Compound	Space group	Method	Mean Bader atomic volume of iron [Å³]	Mean Bader atomic volume of palladium [Å³]	Mean Bader atomic volume of platinum [Å³]
Fe2Pd5Pt	Pbam	r2SCAN	10.6	15.3	17.7